When FePtB in Cm is calculated with DFT-PBEsol, the density of states within about 0.4 eV of the Fermi level is 0.693 states/eV per atom, the spin polarisation near the Fermi level is -38.55 % and the largest spin moment on one atom is 2.374 μB. When hexagonal TaNb5N6 in P-6m2 (+2.4% biaxial (0001) strain at constant perpendicular cell length) is calculated with DFT-PBE, the density of states within about 0.4 eV of the Fermi level is 0.240 states/eV per atom, the energy relative to the unstrained cell is 28.45 meV/atom and the mean in-plane stress, positive in tension is 17.06 GPa. We ran DFT-PBEsol on Ru8N5 in P4/mmm and found that its density of states within about 0.4 eV of the Fermi level is 1.164 states/eV per atom. We ran PBEsol+D3(BJ) on MgHgTe2 in P4/mmm and found that its density of states within about 0.4 eV of the Fermi level is 0.352 states/eV per atom.